When the reaction O-H* + Ir(acac)3 → O-Ir(acac)2* + Hacac (Ir(acac)3 = tris(acetylacetonato)iridium) at a full inhibitor layer of (dimethylamino)trimethylsilane (bound by SiMe3(NMe2) + H* → SiC3H9* + C2H7N; 0.7 per nm²) on methylated amorphous SiO2 (a model of SiOCH), with 2.8 Si-CH3 and 1.4 OH per nm² (1.45 nm² cell) is calculated with optB88-vdW//r2SCAN+rVV10 (remark: not checked against measurements; one patch of a glass that a learned potential made; the slab may have a lower form), the ETS relative to the separated reactants is 1.03 eV, the reaction energy before product desorption, relative to the separated reactants is 0.21 eV and the reaction energy from the separated reactants to the separated products is 2.10 eV.